DFT results

The reaction O-H* + Ru(acac)2(CO)2 → O-Ru(acac)(CO)2* + Hacac (Ru(acac)2(CO)2 = bis(acetylacetonato)dicarbonylruthenium) at a full inhibitor layer of acetic acid (bound by AcOH + OH* → C2H3O2* + H2O; 3.4 per nm²) on OH-terminated amorphous SiO2 (4.1 OH nm⁻²) (1.45 nm² cell, gas at 10 Pa) was studied in transition-state theory on ωB97M-V//r²SCAN+rVV10 (remark: not checked against measurements; crowded by its periodic images; from a constrained structure, not a true saddle; one patch of a glass that a learned potential made; other bonds change too; the slab has a lower form; with estimated vibrations), where its log₁₀ of the net reaction rate per surface site (s⁻¹) at 150 °C, side reactions ignored equals -16.9, its log₁₀ of the net reaction rate per surface site (s⁻¹) at 250 °C, side reactions ignored equals -14.5 and its log₁₀ of the net reaction rate per surface site (s⁻¹) at 350 °C, side reactions ignored equals -12.8.